Crystal & Symmetry & System & Method & Remark & Result \\
\hline
zinc blende Zn0.67Mg0.33O with La on 8.33% of the cation sites and compensating vacancies on 4.17% of the cation sites & - & stress-free, one quasi-random Zn26Mg16La4O48 cell & DFT (LDA) & not checked against measurements & a 4.555 Å \\
B1-phase AlN with Be occupying 4.17% and Zr occupying 4.17% of cation sites & - & fully relaxed, single Al$_{44}$Be$_{2}$Zr$_{2}$N$_{48}$ SQS & DFT (PBEsol) & not checked against measurements & a 4.075 Å \\
CaTiO$_{3}$ perovskite with 4 Ca→K and 4 Ti→Ta substitutions per 8 formula units & - & P1, one SQS, σ$_{ij}$ = 0, pseudocubic frame with a ≤ b ≤ c & DFT (LDA) & not checked against measurements & lattice constant a 3.863 Å; lattice constant b 3.869 Å; lattice constant c 3.874 Å; cell volume per formula unit 57.90 Å³ \\
AlN:Zn,O (layered hexagonal, planarity enforced, Zn = 4.17% of cations, O = 4.17% of anions) & - & fully relaxed, single Al$_{46}$Zn$_{2}$N$_{46}$O$_{2}$ SQS & r2SCAN+rVV10 & not checked against measurements & a 3.294 Å; c 4.153 Å \\
layered hexagonal (held flat) ZnO with La on 8.33% of the cation sites and compensating vacancies on 4.17% of the cation sites & - & stress-free, one quasi-random Zn42La4O48 cell & DFT (r2SCAN) & not checked against measurements & a 3.451 Å; c 4.617 Å \\
polar orthorhombic (Pca21) Hf0.25Zr0.75O2 with Ti on 3.12% of the cation sites & - & stress-free, one quasi-random Zr24Hf7TiO64 cell & DFT (PBEsol) & not checked against measurements & a 5.246 Å; b 5.033 Å; c 5.057 Å \\
16-formula-unit rock-salt MgO supercell with 4 Sc_Mg and 2 V_Mg & - & stress-free C2/m structure, most stable ordering found, pseudocubic frame with a ≤ b ≤ c & DFT (PBEsol) & not checked against measurements & lattice constant a 4.269 Å; lattice constant b 4.269 Å; lattice constant c 4.272 Å; cell volume per formula unit 19.46 Å³; max(abs(α − 90°), abs(β − 90°), abs(γ − 90°)) 0.3 deg \\
KTaO$_{3}$ perovskite & - & pseudomorphic (111) layer, equibiaxial strain -2%, crystal symmetry R$\bar{3}$m, pseudocubic axis convention a ≤ b ≤ c & DFT (LDA) & not checked against measurements & lattice constant a 3.929 Å; lattice constant b 3.929 Å; lattice constant c 3.929 Å; cell volume per formula unit 60.59 Å³; average cation–anion–cation bond angle between linked octahedra 180.0 deg; max(abs(α − 90°), abs(β − 90°), abs(γ − 90°)) 1.5 deg \\
Al$_{0.75}$Sc$_{0.25}$N:Zn,Zr (4.17 and 4.17 cat%, respectively), layered hexagonal structure with the layers fixed flat & - & fully relaxed, single Al$_{32}$Sc$_{12}$Zr$_{2}$Zn$_{2}$N$_{48}$ SQS & DFT (r2SCAN) & not checked against measurements & a 3.424 Å; c 4.308 Å \\
GaN:Be,Zr (16.7 and 16.7 cat%, respectively), layered hexagonal structure with the layers fixed flat & - & fully relaxed, single Ga$_{32}$Be$_{8}$Zr$_{8}$N$_{48}$ SQS & DFT (PBEsol) & not checked against measurements & a 3.304 Å; c 4.753 Å \\
GaN:Li,Ta (4.17 and 4.17 cat%, respectively), layered hexagonal structure with the layers fixed flat & - & fully relaxed, single Ga$_{44}$Li$_{2}$Ta$_{2}$N$_{48}$ SQS & DFT (LDA) & not checked against measurements & a 3.289 Å; c 4.664 Å \\
AlN:B,Lu (4.17 and 4.17 cat%, respectively), layered hexagonal structure with the layers fixed flat & - & fully relaxed, single Al$_{44}$B$_{2}$Lu$_{2}$N$_{48}$ SQS & DFT (PBEsol) & not checked against measurements & a 3.288 Å; c 4.232 Å \\
strontium and hafnium co-doped zinc blende AlN, 4.17 at.% Sr and 4.17 at.% Hf on the cation sublattice & - & fully relaxed, single Al$_{44}$Sr$_{2}$Hf$_{2}$N$_{48}$ SQS & DFT (r2SCAN) & not checked against measurements & a 4.441 Å \\
AlN:Li,Hf (4.17 and 8.33 cat%, respectively), layered hexagonal structure with the layers fixed flat & - & fully relaxed, single Al$_{42}$Hf$_{4}$Li$_{2}$N$_{48}$ SQS & DFT (r2SCAN) & not checked against measurements & a 3.342 Å; c 4.194 Å \\
BN & No. 186 & wurtzite & DFT (r2SCAN) & - & lattice constant a 2.544 Å; lattice constant c 4.209 Å \\
anatase-phase TiO$_{2}$ with 1 Ti replaced by Nd and 1 O replaced by F in a cell of 16 formula units & - & most stable arrangement identified, P1 cell fully relaxed at 0 GPa, ideal anatase axis convention with a ≤ b & DFT (LDA) & not checked against measurements & lattice constant a 3.744 Å; lattice constant b 3.758 Å; lattice constant c 9.817 Å; cell volume per formula unit 34.52 Å³; max(abs(α − 90°), abs(β − 90°), abs(γ − 90°)) 0.3 deg \\